Calculated properties

crystal & space group & case & method & result \\
\hline
PbSnSTe & C2/m & uniaxial strain ∥ [010]: -0.5% & DFT (PBE) & a-axis lattice constant 14.55 angstrom; lattice parameter b 4.369 angstrom; c-axis length 7.622 angstrom; calculated density 6.763 g/cc; mean distance to the closest neighbouring atom 3.016 angstrom; shortest center-to-vertex distance in the Sn coordination polyhedron 2.909 angstrom \\
AlB3N4 & Imm2 & pressure: 4 GPa & PBE+D3(BJ) & a-axis lattice constant 2.625 angstrom; lattice parameter b 12.16 angstrom; c-axis length 4.690 angstrom; calculated density 2.562 g/cc; mean distance to the closest neighbouring atom 1.493 angstrom; shortest center-to-vertex distance in the N coordination polyhedron 1.361 angstrom \\
In2Ga3AlP6 & Cm & (100) plane strained biaxially by +0.8% & DFT (PBEsol) & a-axis lattice constant 20.39 angstrom; lattice parameter b 3.969 angstrom; c-axis length 6.545 angstrom; calculated density 4.087 g/cc; mean distance to the closest neighbouring atom 2.391 angstrom; shortest center-to-vertex distance in the P coordination polyhedron 2.325 angstrom \\
W3MoO12 & P4/mmm & -1% biaxial strain in the (110) plane & DFT-LDA & a-axis lattice constant 7.564 angstrom; c-axis length 3.748 angstrom; calculated density 6.502 g/cc; mean distance to the closest neighbouring atom 1.881 angstrom; shortest center-to-vertex distance in the O coordination polyhedron 1.874 angstrom; longest O–X distance (X = first-shell neighbor) 1.897 angstrom \\
Cu2InAlS4 & I-4 & (001) plane strained biaxially by -2% & DFT (PBE) & a-axis lattice constant 5.345 angstrom; c-axis length 11.17 angstrom; calculated density 4.135 g/cc; mean distance to the closest neighbouring atom 2.317 angstrom; shortest center-to-vertex distance in the Cu coordination polyhedron 2.313 angstrom; longest Cu–X distance (X = first-shell neighbor) 2.322 angstrom \\
HoNiSn4 & Cmmm & - & DFT (PBE) & a-axis lattice constant 4.406 angstrom; lattice parameter b 28.57 angstrom; c-axis length 4.483 angstrom \\
Al2GeSiO7 & Cm & (001) plane strained biaxially by -2.25% & DFT (PBEsol) & a-axis lattice constant 6.209 angstrom; lattice parameter b 7.662 angstrom; c-axis length 4.988 angstrom; calculated density 3.941 g/cc; mean distance to the closest neighbouring atom 1.702 angstrom; shortest center-to-vertex distance in the Si coordination polyhedron 1.588 angstrom \\
BaSrMo2O6 & Fm-3m & - & DFT (PBEsol) & a-axis lattice constant 7.980 angstrom; calculated density 6.704 g/cc; mean distance to the closest neighbouring atom 2.160 angstrom \\